First-principles data

scandium bismuth selenide (Sc4BiSe3) (Pmmm) | GGA-PBEsol | volume: 21.4 Å³/atom
LiNi5 intermetallic (Cmmm) | GGA-PBEsol | volume: 10.4 Å³/atom